Pt on Si's site next to interstitial C in diamond cubic Si (Fd-3m) (charge -1, spin 1/2, about Cs symmetry, nucleus: Si with 4 Si at 2.30 to 2.36 Å, 3.36 Å from the atom with the most spin, mean of 2 alike) was studied in HSE06 hybrid DFT (remark: the isotropic part lacks core polarization), where its isotropic part of the ²⁹Si hyperfine tensor equals -25.4 MHz and its anisotropic HF interaction constant b for ²⁹Si (defined by A∥ = a + 2b) equals -3.49 MHz.